Calculated properties

Calculations on YZnGaO4 (R3m) (+1.6% biaxial strain in the (10-10) plane) with DFT (PBEsol) yield an electron effective mass m* of 0.33 m₀.
With DFT (PBEsol), we obtain for a two-dimensional crystal of HfTiS<sub>4</sub> an electron affinity χ of 5.7 eV.
Calculations on Ta3Sn (Pm-3n) with PET-OMAD-S (machine-learned potential) yield a bulk elastic modulus of 179 GPa.
With optB88-vdW, we obtain for HfZrSe<sub>4</sub> (P-3m1) (under +3.6% shear between [1-100] and [11-20]) a strain energy E<sub>s</sub> of 4.894 meV atom⁻¹ and a τ of 1.697 GPa.
With r2SCAN meta-GGA, we obtain for YInGaN<sub>3</sub> (C2/m) (with the lattice vectors of YInAlN<sub>3</sub>) an electron effective mass m* of 0.15 m₀.
Calculations on antifluorite dimagnesium silicide (with the lattice vectors of Mg<sub>2</sub>Ge) with DFT (PBE) yield a lowest zone-centre optic mode frequency (negative when imaginary) of 246.4 cm⁻¹.
Calculations on Sr<sub>2</sub>ZrTiO<sub>6</sub> (P4/mmm) with r2SCAN meta-GGA yield a mean atomic volume of 13 Å³/atom.
Calculations on FeNiB<sub>2</sub> (Amm2) (+1% (001) biaxial strain, out-of-plane dimension fixed) with DFT (PBEsol) (remark: doubtful) yield a strain energy E<sub>s</sub> of 3.039 meV atom⁻¹.